Compound; Symmetry; Case; Method; Remark; Substitution energy [eV]
Ti5Ge3N; P63/mcm; C substituting for N, 1 in 4; r2SCAN+SOC; -; 1.79
CaIrO3; #182; Pt_Ir defect, 1 in 6; DFT (PBEsol); -; 0.73
BaCuSi; #198; Y_Ba defect, 1 in 8; DFT (PBEsol); -; -0.11
Sr2Zn4In3Ge; C222; Ga substituting for Zn (site 2 of 3), 1 in 12; DFT (r2SCAN); -; -0.24
L12 FePd3; Pm-3m; Ag substituting for Fe, 1 in 8; SevenNet-0 (machine-learned potential); -; 0.05
delafossite AgInO2; #166; Sc_In defect, 1 in 7; MS-B86bl; doubtful: it includes the strain energy of another functional's geometry; -4.87
V5S4; I4/m; Cl substituting for S, 1 in 12; PET-OMAD-S (machine-learned potential); -; 1.62
BaSb2B2O7; #155; Hg_B defect, 1 in 6; DFT (r2SCAN); -; 7.45
ScBiS3; P21/m; P substituting for S (next to 3 Bi), 1 in 24; MACE-MPA-0 (machine-learned potential); -; 1.48
cubic Laves phase TiCr2; -; Be_Cr defect, 1 in 16; DFT (PBEsol); -; 0.66
Sc3CP; #63; N_C defect, 1 in 6; PET-MAD-S 1.6 (machine-learned potential); -; -2.51
TiNb2Si2; P4/mbm; Ge substituting for Si, 1 in 12; r2SCAN-L; doubtful: it includes the strain energy of another functional's geometry; 0.54
CaCoSb2; P4/nmm; Au substituting for Co, 1 in 8; DFT (r2SCAN); -; -0.38
SrInB2O6; #148; Sn_In defect, 1 in 4; DFT (r2SCAN); -; -2.13
CuO; P42/mmc; Ag substituting for Cu, 1 in 16; r2SCAN+rVV10; doubtful: it includes the strain energy of another functional's geometry; 1.09
HfGeO4; #125; Sc_Hf defect, 1 in 8; DFT (LDA); doubtful: it includes the strain energy of another functional's geometry; 2.62